{"compound": "(101) surface of α-cristobalite SiO2 with a single-silanol density of 4.9 nm⁻²", "system": "Br atom (bonded to Ta; Br-Ta 2.40 Å) of intact adsorbed TaBr5, coverage 0.61 per nm²", "method": "r²SCAN ΔSCF on r²SCAN+rVV10 geometries", "remark": "its lab check passed, but had no case like this", "Br 3d5/2 core ionization energy (relative to the vacuum level of the surface with no adsorbate, calibrated using one experimental peak) [eV]": 75.24}
{"compound": "clean (100)-oriented TiN surface", "system": "Br atom (in Br3Si; bonded to Si, and to Ti of the surface; one of 2 alike) of reacted SiBr4 (split into Br3Si (on Ti) and Br (on Ti)), coverage 0.86 per nm²", "method": "PBEsol ΔSCF on r²SCAN+rVV10 geometries", "remark": "its lab check passed, but had no case like this; other products may be lower", "Br 3d5/2 binding energy (referenced to the Fermi level, calibrated to one measured line) [eV]": 69.80}
{"compound": "fluorinated monoclinic HfO2(001), with 7.6 bridging F per nm²", "system": "Br atom (bonded to Hf of the surface) of reacted HBr (split into Br (on Hf) and H (on O)), coverage 0.95 per nm²", "method": "PBEsol ΔSCF on r²SCAN+rVV10 geometries", "remark": "its lab check passed, but had no case like this; one of several forms of this termination; the surface is metastable, as it has a lower form; other products may be lower", "Br 3d5/2 core ionization energy (relative to the vacuum level of the surface with no adsorbate, calibrated using one experimental peak) [eV]": 73.96}
{"compound": "pristine ruthenium (0001) substrate", "system": "Br atom (bonded to Si) of intact adsorbed SiBr4, coverage 0.99 per nm²", "method": "RPBE ΔSCF on r²SCAN+rVV10 geometries", "remark": "its lab check passed, but had no case like this; at best metastable, as a reacted form is lower; a charge-transfer final state, so the main line may lie higher", "Br 3d5/2 binding energy (referenced to the Fermi level, calibrated to one measured line) [eV]": 69.92}